Calculated properties

[r2SCAN+rVV10 with HSE06 band edges] rhombohedral Ga2O3(0001)/tetragonal Ba2TiSi2O8(100) heterojunction: valence offset (film less substrate) = 0.285 eV, conduction offset (film less substrate) = -0.942 eV
[r2SCAN+rVV10 with HSE06 band edges] PuBr3-type DyCl3(010) contacted by α-Ta(110) (remark: this method failed a lab check: a barrier's change between two metals on one substrate; 4f levels left out): electron barrier = 0.231 eV, hole barrier = 4.55 eV
[r2SCAN+rVV10] Pnma Cs2S(001) on Fd-3m Si(111), fit 3: shortest distance across = 2.16 Å
[r2SCAN+rVV10] I4/mmm Pt2Si(112) on Fd-3m ZnAl2S4(110) (remark: this method failed a lab check: work of separation): work of separation = 1.04 J/m²
[r2SCAN+rVV10] Pmmn CuTe(001) on P21 Te2O5(100): shortest distance across = 1.92 Å, interface dipole = -3.37 eV
[r2SCAN+rVV10] orthorhombic Ni2Si(001)/orthorhombic BaCl2(100) (remark: this method failed a lab check: work of separation): work of separation = 0.763 J/m²
[r2SCAN+rVV10] P4/mmm MnIr(110) on Pm-3m FeNi3(110): work of separation = 4.40 J/m², shortest distance across = 2.25 Å, contact potential = 0.494 eV
[r2SCAN+rVV10] TaN(10-10) (P-6m2)/α-Al(111): work of separation = 1.75 J/m², shortest distance across = 1.90 Å, contact potential = 1.37 eV
[r2SCAN with HSE06 band edges] Ir on AlAs(110) (remark: this method failed a lab check: a barrier's change between two contacts on one III–V crystal; this method failed a lab check: a barrier's change between two nitrides or other such compounds on Si or Ge): electron barrier = 1.00 eV, hole barrier = 0.991 eV
[r2SCAN+rVV10] P63/mmc Ti(0001) on P-4m2 CdZnTe2(100) [zincblende (110)], fit 2 (remark: this method failed a lab check: work of separation): work of separation = 2.12 J/m²
[r2SCAN+rVV10 with HSE06 band edges] 4H SiC(11-20)/orthorhombic InBr(010) heterojunction, coincidence cell 2: valence offset (film less substrate) = -0.785 eV, conduction offset (film less substrate) = 1.05 eV
[r2SCAN+rVV10] Fdd2 Y3Ge5(011) on Fm-3m Pd(100): work of separation = 3.69 J/m², shortest distance across = 2.43 Å, contact potential = -0.944 eV
[r2SCAN+rVV10] tetragonal Pd4Se(110)/monoclinic Al2O3(100): shortest distance across = 2.18 Å, interface dipole = 0.718 eV
[r2SCAN+rVV10 with HSE06 band edges] ilmenite-type CaSnO3(10-14)/cubic Si(100) heterojunction, coincidence cell 2: valence offset (film less substrate) = -3.81 eV, conduction offset (film less substrate) = -0.123 eV
[r2SCAN+rVV10] Pnma NiSi(001) on Fm-3m BaSe(100): shortest distance across = 2.44 Å, interface dipole = 2.05 eV
[derived from HSE06 and from an estimate of the branch point (r2SCAN+rVV10)] zinc-blende GaAs [F-43m]: shifted height of the branch point above the valence-band top = 0.455 eV
[r²SCAN] O3SrZn2 [No. 71]: electronic permittivity by r2SCAN = 4.14
[r2SCAN+rVV10] I41/a HfGeO4(112) on C2/c Y2SiO5(10-1): work of separation = 1.57 J/m², shortest distance across = 1.81 Å, interface dipole = 0.275 eV
[r2SCAN+rVV10 with HSE06 band edges] cubic Rb2Se(111) contacted by face-centered cubic Pd(111) (remark: this method failed a lab check: a barrier's change between two metals on one substrate): electron barrier = -0.000894 eV, hole barrier = 2.63 eV
[r2SCAN+rVV10] orthorhombic ScAlN2(010) [wurtzite (10-10)]/ε-GaSe(0001): work of separation = 0.572 J/m², shortest distance across = 3.13 Å, interface dipole = -0.280 eV
[r2SCAN+rVV10] cubic AlP(110)/skutterudite IrSb3(110): shortest distance across = 2.38 Å
[r2SCAN+rVV10 with HSE06 band edges] B3 BeTe(110) contacted by NaCl-type PaAs(100), coincidence cell 2 (remark: this method failed a lab check: a barrier's change between two metals on one substrate): electron barrier = 1.14 eV, hole barrier = 1.24 eV
[r²SCAN] BaMg5Tl2 [No. 71], (011) surface: surface energy = 0.71 J/m2
[r2SCAN+rVV10 with HSE06 band edges] orthorhombic PtO2(010) contacted by hexagonal Nb2GaC(10-10) (remark: this method failed a lab check: a barrier's change between two metals on one substrate): electron barrier = 0.804 eV, hole barrier = 1.31 eV
[r2SCAN+rVV10] hexagonal Sr3GaN3(10-11)/tetragonal SnO2(110): work of separation = 1.62 J/m², shortest distance across = 2.07 Å, interface dipole = -3.77 eV
[r2SCAN+rVV10] body-centered cubic Na(110)/cubic ZnSe(110): shortest distance across = 2.82 Å, interface dipole = -1.23 eV
[r2SCAN+rVV10 with HSE06 band edges] chalcopyrite AgGaTe2(103) contacted by monoclinic Ni3Sn4(001) (remark: this method failed a lab check: a barrier's change between two metals on one substrate): electron barrier = 0.585 eV, hole barrier = 0.474 eV
[r2SCAN+rVV10] cubic NbN(100)/cubic ScPdSb(100) (remark: this method failed a lab check: work of separation): work of separation = 1.50 J/m²
[r2SCAN+rVV10] body-centered cubic Li(111)/α-Al(111), coincidence cell 3: work of separation = 1.55 J/m², shortest distance across = 2.64 Å, contact potential = -1.21 eV
[r2SCAN+rVV10] face-centered cubic Pd(100)/cubic LuS(100): work of separation = 3.77 J/m², shortest distance across = 2.80 Å, contact potential = 2.88 eV
[HSE06 + spin-orbit coupling] Al0.1875Ga0.8125N/In0.0625Al0.9375N on In0.125Al0.875N(10−10) (remark: this method failed a lab check: barrier for holes): hole barrier from the first layer into the second = 0.466 eV
[r²SCAN] Hf3Pd electrode on ZrO2 (remark: a learned potential made the glass): work function of the parted electrode = 3.61 eV, unrelaxed work of separation = 4.16 J/m²